## Ti-doped wurtzite Zn0.67Mg0.33O with Ti on 4.17% of cation sites and charge-compensating vacancies on 4.17% of cation sites, stress-free, one quasi-random Zn28Mg16Ti2O48 cell, single domain
DFT-LDA results
remark: not checked against measurements
elastic modulus C11: 190 GPa
elastic modulus C12: 118 GPa
elastic modulus C13: 100 GPa
elastic modulus C33: 126 GPa
elastic modulus C44: 43 GPa

## cation-codoped polar orthorhombic HfO2 containing Sc (12.5% of cation sites) and W (6.25% of cation sites), stress-free, one quasi-random Hf26Sc4W2O64 cell, single domain, axis 1 the long one and 3 along the polarization as counted from fluorite
HSE06 hybrid DFT results
remark: not checked against measurements
elastic modulus C11: 297 GPa
elastic modulus C22: 383 GPa
elastic modulus C33: 388 GPa
elastic modulus C23: 118 GPa
elastic modulus C13: 74 GPa
elastic modulus C12: 107 GPa

## polar Pca2₁ Hf0.5Zr0.5O2 containing Pr on 12.5% of cation sites together with compensating O-site vacancies on 3.12% of O sites, stress-free, one quasi-random Hf14Zr14Pr4O62 cell, single domain, axis 1 the long one and 3 along the polarization as counted from fluorite
HSE06 hybrid DFT results
remark: not checked against measurements
elastic modulus C11: 288 GPa
elastic modulus C22: 362 GPa
elastic modulus C33: 366 GPa
elastic modulus C23: 127 GPa
elastic modulus C13: 97 GPa
elastic modulus C12: 125 GPa